{"compound": "stibnite Sb2S3", "system": "carbon at an interstitial site", "method": "r2SCAN+rVV10 with HSE06 band edges", "remark": "a lower state may be missing", "zero phonon line (hole capture at charge +3) [eV]": 0.94, "relaxation energy (hole capture at charge +3) [eV]": 0.42, "mean phonon energy (hole capture at charge +3) [meV]": 18, "lower bound on the Huang Rhys factor (hole capture at charge +3)": 22.7, "classical barrier to nonradiative capture (hole capture at charge +3) [eV]": 0.17, "emission width at 300 K (hole capture at charge +3) [eV]": 0.35}
{"compound": "GaP", "system": "substitutional palladium impurity at the gallium site, M_tot = 1 μ_B at q = -2, M_tot = 0 μ_B at q = -3", "method": "DFT (r2SCAN)", "remark": "such values missed their lab check", "relaxation energy (charge -2, from the geometry of charge -3) [eV]": 0.16, "Huang Rhys factor (charge -2, from the geometry of charge -3)": 8.6, "effective phonon energy (charge -2, along the -2/-3 configuration coordinate) [meV]": 17, "relaxation energy (charge -3, from the geometry of charge -2) [eV]": 0.15, "Huang Rhys factor (charge -3, from the geometry of charge -2)": 8.2, "effective phonon energy (charge -3, along the -2/-3 configuration coordinate) [meV]": 16}
{"compound": "beta-Si3N4", "space_group": "P6_3/m", "system": "substitutional titanium impurity at the silicon site next to a substitutional phosphorus impurity at the silicon site, charge state +1", "method": "DFT (r2SCAN)", "remark": "such values missed their lab check", "initial-state Si 2p binding-energy shift from the perfect crystal (one atom 4.0 Å from the defect's centre) [eV]": 0.66, "initial-state Si 2p binding-energy shift from the perfect crystal (one atom 4.4 Å from the defect's centre) [eV]": 0.57, "initial-state Si 2p binding-energy shift from the perfect crystal (one atom 4.5 Å from the defect's centre) [eV]": 0.20}
{"compound": "dissociation of SiH3N(C(CH3)(NCH(CH3)2))(CH(CH3)2)* into SiH2N(C(CH3)(NCH(CH3)2))(CH(CH3)2)* and H* on the Cu(111) surface", "method": "r2SCAN+rVV10//rev-vdW-DF2", "remark": "not checked against measurements; a lower, chelated state may have been missed", "reaction energy (each species adsorbed separately) [eV]": -0.50}
{"compound": "diamond cubic Si", "space_group": "Fd-3m", "system": "Pt on Si's site next to Te on Si's site, in its lowest form at each charge", "method": "DD-r2SCAN", "remark": "the spin is unsure", "lowest principal value of the elastic dipole (positive if it expands the crystal) (charge 0) [eV]": -3.4, "middle principal value of the elastic dipole (positive if it expands the crystal) (charge 0) [eV]": 11.9, "highest principal value of the elastic dipole (positive if it expands the crystal) (charge 0) [eV]": 12.1}
{"compound": "hydroxylated α-cristobalite SiO2(101) (single silanols, 4.9 OH/nm²)", "system": "band of the bend of HfH bonded to four O (one mode per cell) at the reacting site after the step O-Hf(OMe)3* → O-HfH(OMe)2* + H2C=O (earlier: Hf(OMe)4 monomer binds at O-H and loses OMe as MeOH), A_cell = 1.6 nm²", "method": "DFT (PBEsol)", "remark": "such values missed their lab check in r2SCAN+rVV10; another conformer than in r2SCAN+rVV10; the product may have lower forms", "harmonic wavenumber [cm-1]": 650}
{"compound": "α-Al2O3", "system": "substitutional mercury impurity at the aluminum site, M_tot = 1 μ_B at q = 0, M_tot = 0 μ_B at q = -1", "method": "DFT (r2SCAN)", "remark": "the carrier changes its orbital on the way; such barriers missed their lab check, and real ones can be far lower", "Marcus capture barrier (hole capture at charge -1) [eV]": 0.03}
{"compound": "intermediate of the InF2(H2O)-NHIn(OH)2(H2O) + HF reaction (InN cluster model, In–N cleavage, in water)", "system": "3 further explicit waters, etchant at 1 mol/L, a path on which the metal first binds the new group; at this point: with the bond whole and a new group other than water on the metal", "method": "B3LYP-D4/C-PCM", "In-N distance (bond to the leaving group) [Å]": 2.194}